DFT results

r2SCAN meta-GGA gives Sr2Ag2AsPO8 in #38 (ε_[010] = +1%, uniaxial) a computed band-gap energy of 2.16 eV.